Simulation summary

compound, space group, case, method, result
PbPo, Fm-3m, (111) surface, r²SCAN+rVV10, surface energy 0.4 J/m²
MgScZrN3, P3m1, -, AFQMC on cohesion (against r²SCAN), correction by AFQMC to the cohesive energy 0.05 eV per atom